- amorphous InGaZnO4 generated with a cooling rate of 270 K/ps, O atom (bonded to 2 In and 1 Zn; 3.21 Å from the defect) at an O vacancy (charge +2; the missing O was bonded to 2 In and 1 Ga; nearest metals Ga at 2.1 Å, In at 2.4 Å, In at 2.8 Å, Ga at 3.5 Å and In at 3.8 Å): HSE06 on r2SCAN geometries (remark: such values missed their lab check; a learned potential made the glass; includes a lasting rearrangement of the glass; the sign means little, as η is near 1) quadrupole coupling C_Q of ¹⁷O 5.86 MHz